Nb₃SI₃Br₃Cl (P3m1) by r²SCAN+rVV10 => Cl quadrupolar coupling constant C_Q (absolute value) 13.8 MHz, highest NQR transition frequency for Cl 6.89 MHz